Simulation summary

GaEt3 adsorbed on hydroxylated bixbyite In2O3(111), with 3.4 bridging OH per nm², coverage 0.56 per nm², reacted: split into GaC4H10 (on O) and C2H5 (on O), 1 Ga-C bond opened by r2SCAN+rVV10 (remark: not checked against measurements; electrons probably enter the slab's conduction band, so it's sensitive to the cell and method; other products may be lower) -> reactive adsorption energy from the gas (negative if exothermic) -1.67 eV
GaEt3 adsorbed on bare CoSi2(111), ending in a Si-Co-Si trilayer, coverage 0.91 per nm², reacted: split into GaC4H10 (on Co and Si) and C2H5 (on Si), 1 Ga-C bond opened by r2SCAN+rVV10 (remark: not checked against measurements; other products may be lower) -> reactive adsorption energy from the gas (negative if exothermic) -2.60 eV
SiH3(NMe2) adsorbed on Ge(100)-(2×1), with one Cl on each dimer atom, coverage 0.78 per nm², reacted: split into SiC2H8NCl (with Cl from the surface, unbound) and H (on Ge), 1 Si-H bond opened by RPBE-D3//r2SCAN+rVV10 (remark: not checked against measurements; other products may be lower) -> reactive adsorption energy from the gas (negative if exothermic) -0.78 eV
O3 adsorbed on 4H-SiC(0001), with one H on each top Si atom, coverage 1.02 per nm², reacted: split into OH (with H from the surface, on Si) and O2H (with H from the surface, on Si), 1 O-O bond opened by r2SCAN+rVV10 (remark: not checked against measurements; other products may be lower) -> reactive adsorption energy from the gas (negative if exothermic) -7.63 eV
AlMeCl2 adsorbed on bare C54-TiSi2(001), coverage 0.64 per nm², reacted: 2 of its Cl on 1 Ti, its Al on 2 Si and 2 Ti, its C on 1 Ti, 1 of its H on 1 Ti, inserted into a surface bond, and in the surface 2 Si-Si and 2 Si-Ti bonds opened and 1 Si-Ti and 1 Si-Si bonds formed by rev-vdW-DF2 (remark: not checked against measurements; the thin slab distorts; counts from the monomer, though the vapour can be largely dimers; the surface is metastable, as it has a lower form; other products may be lower) -> reactive adsorption energy from the gas (negative if exothermic) -2.52 eV
Sn(NMe2)4 adsorbed on bare Ir(111), coverage 0.98 per nm², reacted: split into SnC6H18N3 (on Ir) and C2H6N (on Ir), 1 Sn-N bond opened by vdW-DF2 (remark: the same calculation in r2SCAN+rVV10 missed its lab check; other products may be lower) -> reactive adsorption energy from the gas (negative if exothermic) -3.00 eV
Si<sub>2</sub>Cl<sub>6</sub> on hydroxylated bixbyite Y<sub>2</sub>O<sub>3</sub>(111) with 3.1 bridging OH per nm², coverage 0.52 per nm², reacted: split into Si2Cl5 (on O and Y) and Cl (on Y), 1 Si-Cl bond opened by HSE06-D3//r2SCAN+rVV10 (remark: not checked against measurements; other products may be lower) -> reactive adsorption energy from the gas (negative if exothermic) -5.63 eV
SiMe3Cl adsorbed on hydroxylated monoclinic HfO2(-111), with 2.3 terminal OH and 2.3 bridging OH per nm², coverage 0.76 per nm², reacted: split into SiC3H9 (on O) and Cl (on Hf), 1 Si-Cl bond opened by rev-vdW-DF2//r2SCAN+rVV10 (remark: not checked against measurements; other products may be lower) -> reactive adsorption energy from the gas (negative if exothermic) -1.59 eV